First-principles data

At the r2SCAN on HSE06 geometries level, B on Ga's site next to a vacancy of Ga in wurtzite GaN [P63mc] (charge -1, spin 1, about C1 symmetry, nucleus: Ga with 4 N at 1.93 to 1.99 Å, 1.99 Å from the atom with the most spin) (remark: the isotropic part lacks core polarization; in a test radical the isotropic part was over 25% off the all-electron value) shows an isotropic hf interaction constant a of ⁶⁹Ga of -49.9 MHz and an axial hyperfine coupling constant b of ⁶⁹Ga (with A∥ = a + 2b) of -1.06 MHz.

At the PBEsol on HSE06 geometries level, a vacancy of Ga in β-Ga2O3 [C2/m] (charge -1, spin 1, on the Ga site with 4 O at a mean 1.84 Å, about C2h symmetry, nucleus: Ga with 4 O at 1.82 to 1.88 Å, 3.24 Å from the atom with the most spin, mean of 4 alike) (remark: the isotropic part lacks core polarization) shows an isotropic hf interaction constant a of ⁶⁹Ga of -2.39 MHz and an axial hyperfine coupling constant b of ⁶⁹Ga (with A∥ = a + 2b) of 0.19 MHz.

At the r2SCAN on HSE06 geometries level, a gallium vacancy in IGZO (InGaZnO4) [P2/m] (Ga and Zn ordered in rows, charge 0, spin 1/2, about C1 symmetry, nucleus: Ga with 4 O at 1.78 to 1.89 Å, 4.01 Å from the atom with the most spin) (remark: the state is in doubt; the isotropic part lacks core polarization; in a test radical the isotropic part was over 25% off the all-electron value) shows an isotropic hf interaction constant a of ⁶⁹Ga of -7.09 MHz and an axial hyperfine coupling constant b of ⁶⁹Ga (with A∥ = a + 2b) of 0.41 MHz.

At the DD-PBE0 on HSE06 geometries level, an arsenic vacancy adjacent to a gallium vacancy in zinc-blende gallium arsenide (charge +1, spin 1/2, about Cs symmetry, nucleus: Ga with 4 As at 2.44 to 2.48 Å, 2.45 Å from the atom with the most spin, mean of 2 alike) (remark: sensitive to the k-mesh; the isotropic part lacks core polarization) shows an isotropic hf interaction constant a of ⁶⁹Ga of -21.0 MHz and an axial hyperfine coupling constant b of ⁶⁹Ga (with A∥ = a + 2b) of 6.38 MHz.